Calculated properties

Formula	System	Method	Remark	E_mix (reference: CrNbSe4 and CrNbS4 sheets of the same type) [meV per atom]
CrNbSeS3	2D form	MACE-MPA-0 (machine-learned potential)	doubtful: the cell and its end members may not have kept one structure	-19.62